Computed values

Within r²SCAN, Ca3Ce2NpN6 in C2/m is found to have a μ_Ce of 0.09 Bohr magnetons and a μ_Np of 2.58 Bohr magnetons.